orthorhombic Nb16PbBa7O48 (Fmm2, orthorhombic) by r2SCANh → calculated band gap including spin-orbit coupling 3.41 eV, theoretical density 5.70 g/cc, energy above the lowest-energy combination of other phases 36 meV/atom
chalcopyrite CdSnP2 (I-42d), (001) surface by the study of adsorption in HSE06+D4 (starting from r2SCAN's structures) → CO adsorption energy (HSE06+D4) -0.30 eV
monoclinic Mo2Mg4O9 (C2/c, monoclinic) by HSE06 hybrid DFT → calculated Eg^dir 1.92 eV, theoretical density 4.53 g/cc
monoclinic Ga2Ge2O7 (P2_1/c, monoclinic) by r2SCAN meta-GGA → theoretical density 4.99 g/cc, energy above the lowest-energy combination of other phases 63 meV/atom, cohesive energy per atom 4.87 eV per atom
tetragonal In2CuLiSe4 (I-4, tetragonal) by r2SCAN meta-GGA → enthalpy of formation -0.80 eV per atom
triclinic In15PtAg16Te24Se8 (P1, triclinic) by r2SCAN+rVV10 → net magnetization 0.00 Bohr magnetons per atom
orthorhombic ZnPt5Mn2 (Pbam, orthorhombic), neutral V_Mn, manganese-rich environment by r2SCAN meta-GGA → E_f 2.66 eV
cubic Tc2WTi (Fm-3m, cubic) by r2SCAN meta-GGA → rigidity modulus 141 GPa, Young modulus 361 GPa
cubic GaTi6Sb (Pm-3, cubic) by r2SCAN meta-GGA → largest atom-resolved magnetic moment 0.67 Bohr magnetons, saturation magnetic polarisation Js 0.00 T, Fermi-level spin polarization magnitude 0.00 %, magnetic energy difference ΔE = E_other − EFM (lowest-energy other order) -7 meV per magnetic atom
orthorhombic Ag2CaBa (Pmma, orthorhombic), (001) facet by RPBE → adsorption energy of atomic hydrogen at the GGA-RPBE level -0.176 eV, ΔE_ads(CO) at the RPBE level -0.55 eV, energy of adsorption of H minus that of CO using the Hammer–Hansen–Nørskov revised PBE (RPBE) functional 0.37 eV
La2Ni9Sb (Cmmm), (021) surface by r2SCAN meta-GGA → E_surf 1.62 J/m²
hexagonal Zr2SbN2 (P6_3/mmc, hexagonal) by r2SCAN meta-GGA → theoretical density 6.53 g/cc, energy above the lowest-energy combination of other phases 102 meV/atom, cohesive energy per atom 6.15 eV per atom, total DOS at the Fermi energy 0.28 per eV per atom
Fe3Ni8 (C2/m) by r2SCAN meta-GGA → net magnetization 1.31 Bohr magnetons per atom
tetragonal SnGa4Sb2Te (I-4, tetragonal) by HSE06+D3 → enthalpy of formation -0.16 eV per atom
hexagonal PtAs (P6_3/mmc, hexagonal) by r2SCAN meta-GGA → net magnetization 0.00 Bohr magnetons per atom
orthorhombic GaBeCuSe3 (C222_1, orthorhombic) by r2SCAN meta-GGA → rigidity modulus 38 GPa, Young modulus 98 GPa
orthorhombic silicon diphosphide (Pbam, orthorhombic) by the Wannier-Mott model (on r2SCAN's masses and permittivity) (remark: by the Wannier-Mott model) → calculated electron–hole binding energy counted in the optical gap E_opt 0.04 eV
orthorhombic Mo4Y4O11 (Pbam, orthorhombic) by r2SCAN+U → largest atom-resolved magnetic moment 1.46 Bohr magnetons, saturation magnetic polarisation Js 0.00 T
tetragonal Pt8Y (I4/mmm, tetragonal) by r2SCAN meta-GGA → Wulff shape elongation 1.01, Wulff shape flatness 1, fraction of the Wulff shape covered by the predominant {hkl} family 46.7 %, weighted surface energy of the Wulff shape 1.66 J/m², ΔEf (5 nm particle) -0.231 eV per atom, Wulff crystal sphericity 0.94
hexagonal GaCa3N3 (P6_3/m, hexagonal) by evGW0 → calculated electronic band gap 2.05 eV
tetragonal Al8V (I4/mmm, tetragonal) by r2SCAN meta-GGA → theoretical density 3.14 g/cc, energy above the lowest-energy combination of other phases 91 meV/atom, cohesive energy per atom 3.77 eV per atom, total DOS at the Fermi energy 0.49 per eV per atom
Mg2ZnAs2 (P3m1) by the study of doping limits (r2SCAN, against HSE06's band edges) → n-type Fermi-level limit below EC 0.20 eV, Fermi-level limit for hole doping, measured upward from the top of the valence band -0.38 eV, larger of the doping-limit offsets EC − E_lim(n) and E_lim(p) − EV 0.20 eV
cubic HgPdEr4 (F-43m, cubic) by r2SCAN+rVV10 → incompressibility 72 GPa
Zr2CTe (P63/mmc) by DFT-LDA → net magnetization 0.00 Bohr magnetons per atom
rhombohedral Bi3CaO6 (R-3, rhombohedral) by r2SCAN+rVV10 → enthalpy of formation -1.62 eV per atom
orthorhombic calcium metaplumbate by HSE06 hybrid DFT → enthalpy of formation -1.73 eV per atom
tetragonal Ga16Mg8Si7CAs32 (I-42m, tetragonal), (110) facet by r2SCAN meta-GGA → E_surf 0.72 J/m²
HfTiAs (I4/mmm), (114) surface by r2SCAN meta-GGA → E_surf 1.96 J/m²
CuAlGeS4 (I-4) by HSE06 hybrid DFT → calculated Eg^dir 3.16 eV, calculated band gap including spin-orbit coupling 2.94 eV
cubic TcNb3 (Fm-3m, cubic) by r2SCAN meta-GGA → net magnetization 0.00 Bohr magnetons per atom
Cu3PO4 (P-3m1) by DD-r2SCANH with spin-orbit coupling → calculated electronic band gap 2.82 eV
monoclinic Ir4SrBa5O18 (C2, monoclinic) by r2SCAN meta-GGA → theoretical density 7.57 g/cc, energy above the lowest-energy combination of other phases 8 meV/atom, cohesive energy per atom 5.17 eV per atom